Calculated properties

Crystal  Space group  Method  Result
AuPd$_{2}$Fe  P4/mmm, no. 123  r²SCAN  zz component of the Au electric-field-gradient tensor in its principal axis system -9.35 ×10²¹ V/m²; asymmetry parameter of the electric field gradient at Au 0.17; magnitude of the Au quadrupole coupling constant 124 MHz; highest pure quadrupole resonance frequency of gold 62.2 MHz
BiBa$_{5}$As$_{2}$  I4/mcm, no. 140  r²SCAN+rVV10  zz component of the As electric-field-gradient tensor in its principal axis system 2.46 ×10²¹ V/m²
Ga$_{2}$Au$_{2}$HfLa  P$\bar{6}$m2, no. 187  r²SCAN  zz component of the Hf electric-field-gradient tensor in its principal axis system -1.04 ×10²¹ V/m²
Sc7Au2Te2  Imm2  r²SCAN  zz component of the Au electric-field-gradient tensor in its principal axis system 17.3 ×10²¹ V/m²; asymmetry parameter of the electric field gradient at Au 0.36; magnitude of the Au quadrupole coupling constant 229 MHz; highest pure quadrupole resonance frequency of gold 117 MHz
IrSbS$_{4}$  C2/m, no. 12  r²SCAN+rVV10  zz component of the Ir electric-field-gradient tensor in its principal axis system -5.11 ×10²¹ V/m²; asymmetry parameter of the electric field gradient at Ir 0.92; magnitude of the Ir quadrupole coupling constant 101 MHz; highest pure quadrupole resonance frequency of iridium 57.1 MHz
Zr3Co2IrGa3  P-62m  r²SCAN  zz component of the Ir electric-field-gradient tensor in its principal axis system 31.0 ×10²¹ V/m²; asymmetry parameter of the electric field gradient at Ir 0.00; magnitude of the Ir quadrupole coupling constant 612 MHz; highest pure quadrupole resonance frequency of iridium 306 MHz
LaAu$_{3}$(CN)$_{6}$·3H$_{2}$O  P6$_{3}$/mcm, no. 193  r²SCAN+rVV10  zz component of the Au electric-field-gradient tensor in its principal axis system -81.8 ×10²¹ V/m²; asymmetry parameter of the electric field gradient at Au 0.14
AuRbI$_{6}$  P$\bar{1}$, no. 2  r²SCAN+rVV10  zz component of the Au electric-field-gradient tensor in its principal axis system 13.1 ×10²¹ V/m²; asymmetry parameter of the electric field gradient at Au 0.56
ZnAu$_{2}$Cu$_{5}$  I4/mmm, no. 139  r²SCAN  zz component of the Au electric-field-gradient tensor in its principal axis system -1.39 ×10²¹ V/m²; asymmetry parameter of the electric field gradient at Au 0.00; magnitude of the Au quadrupole coupling constant 18.3 MHz; highest pure quadrupole resonance frequency of gold 9.16 MHz
AuBa$_{6}$N  P$\bar{3}$1m, no. 162  r²SCAN+rVV10  zz component of the Au electric-field-gradient tensor in its principal axis system 25.3 ×10²¹ V/m²; asymmetry parameter of the electric field gradient at Au 0.00
Zn$_{5}$PtPd$_{6}$  Immm, no. 71  r²SCAN  zz component of the Pt electric-field-gradient tensor in its principal axis system -4.51 ×10²¹ V/m²; asymmetry parameter of the electric field gradient at Pt 0.59
Sr2IrPdAl4  Amm2  r²SCAN  zz component of the Ir electric-field-gradient tensor in its principal axis system 24.8 ×10²¹ V/m²; asymmetry parameter of the electric field gradient at Ir 0.13; magnitude of the Ir quadrupole coupling constant 489 MHz; highest pure quadrupole resonance frequency of iridium 245 MHz
IrRbCsF$_{6}$  P312, no. 149  r²SCAN  zz component of the Ir electric-field-gradient tensor in its principal axis system 45.6 ×10²¹ V/m²; asymmetry parameter of the electric field gradient at Ir 0.00; magnitude of the Ir quadrupole coupling constant 900 MHz; highest pure quadrupole resonance frequency of iridium 450 MHz
ZrMnIr2  P4/mmm  r²SCAN  zz component of the Ir electric-field-gradient tensor in its principal axis system 13.8 ×10²¹ V/m²; asymmetry parameter of the electric field gradient at Ir 0.85; magnitude of the Ir quadrupole coupling constant 272 MHz; highest pure quadrupole resonance frequency of iridium 151 MHz
CuIrZr$_{4}$  I422, no. 97  r²SCAN  zz component of the Ir electric-field-gradient tensor in its principal axis system -9.59 ×10²¹ V/m²; asymmetry parameter of the electric field gradient at Ir 0.00
CuPt$_{2}$Fe  R$\bar{3}$m, no. 166  r²SCAN  zz component of the Fe electric-field-gradient tensor in its principal axis system -0.95 ×10²¹ V/m²; zz component of the Pt electric-field-gradient tensor in its principal axis system 8.28 ×10²¹ V/m²; asymmetry parameter of the electric field gradient at Pt 0.00
Al$_{2}$La$_{4}$S  C2/m, no. 12  r²SCAN  zz component of the Al electric-field-gradient tensor in its principal axis system -0.67 ×10²¹ V/m²; asymmetry parameter of the electric field gradient at Al 1; magnitude of the Al quadrupole coupling constant 2.37 MHz; highest pure quadrupole resonance frequency of aluminum 0.628 MHz; zz component of the S electric-field-gradient tensor in its principal axis system 0.46 ×10²¹ V/m²; asymmetry parameter of the electric field gradient at S 0.22
GaPtMg$_{3}$  P2$_{1}$/c, no. 14  r²SCAN  zz component of the Pt electric-field-gradient tensor in its principal axis system -22.2 ×10²¹ V/m²; asymmetry parameter of the electric field gradient at Pt 0.23
AgSr$_{4}$  I4/m, no. 87  r²SCAN  zz component of the Sr electric-field-gradient tensor in its principal axis system 1.83 ×10²¹ V/m²; asymmetry parameter of the electric field gradient at Sr 0.68; magnitude of the Sr quadrupole coupling constant 13.5 MHz; highest pure quadrupole resonance frequency of strontium 2.17 MHz; zz component of the Ag electric-field-gradient tensor in its principal axis system 0.55 ×10²¹ V/m²; asymmetry parameter of the electric field gradient at Ag 0.00
Pd2Pt2Cu5  P-1  r²SCAN  zz component of the Pt electric-field-gradient tensor in its principal axis system -5.43 ×10²¹ V/m²; asymmetry parameter of the electric field gradient at Pt 0.12
La2IrPdC  P4/mmm  r²SCAN  zz component of the Ir electric-field-gradient tensor in its principal axis system -78.6 ×10²¹ V/m²; asymmetry parameter of the electric field gradient at Ir 0.00
OsAsSe  P21/c  r²SCAN  zz component of the Os electric-field-gradient tensor in its principal axis system -15.5 ×10²¹ V/m²; asymmetry parameter of the electric field gradient at Os 0.18; magnitude of the Os quadrupole coupling constant 323 MHz; highest pure quadrupole resonance frequency of osmium 162 MHz
Sn$_{4}$AuNi$_{3}$Y$_{2}$  P$\bar{4}$m2, no. 115  r²SCAN  zz component of the Au electric-field-gradient tensor in its principal axis system -3.67 ×10²¹ V/m²; asymmetry parameter of the electric field gradient at Au 0.00; magnitude of the Au quadrupole coupling constant 48.6 MHz; highest pure quadrupole resonance frequency of gold 24.3 MHz
Au$_{2}$Ni$_{3}$Sr  P6/mmm, no. 191  r²SCAN  zz component of the Ni electric-field-gradient tensor in its principal axis system -3.31 ×10²¹ V/m²; asymmetry parameter of the electric field gradient at Ni 0.15